## MgHgZn2Te4 (I-4), Zn-site B (site 1 of 2), 1 of 8 replaced
PBEsol results
remark: doubtful
energy of substitution: 2.6 eV

## MgPb<sub>2</sub>I<sub>6</sub> (C2/m), isolated sheet, 3-layer-thick film
SCAN+rVV10 results
valence band maximum below the vacuum level: 6.4 eV

## TiSnSSe<sub>3</sub>, neutral V<sub>Se</sub> defect (site 5 of 6) in a sheet, supercell size: 36 atoms, reference: pure elements
PBEsol results
formation energy E<sub>f</sub>: 0.6 eV

## CaYPS (R3m)
PBEsol results
c<sub>44</sub>: 56.15 GPa
Poisson's ratio from the Hill-averaged bulk and shear moduli: 0.218
aggregate compressional wave velocity V<sub>P</sub>: 6.205 km s⁻¹
S-wave velocity of the polycrystalline material: 3.724 km s⁻¹
Debye temperature derived from elastic moduli: 434.6 K